Simulation summary

crystal, system, functional, remark, "O 1s binding energy shift in the initial-state approximation, relative to the O mean in the pristine film [eV]", "ΔEB(O 1s, initial state) with respect to the same site in the defect-free cell [eV]"
amorphous InGaZnO4 of low density (4.75 g/cm³), "O atom (bonded to 2 Ga and 1 Zn; 1.81 Å from the defect) at interstitial H (charge +1; as a hydroxyl; nearest metals Zn at 2.4 Å, Ga at 2.5 Å, Ga at 2.6 Å, In at 2.8 Å and In at 3.0 Å)", r²SCAN, "not checked against measurements; a learned potential made the glass; includes a lasting rearrangement of the glass; without the cell's charged background, about 0.2 eV higher per unit of positive charge; with the core hole its sign may differ", 0.44, 0.35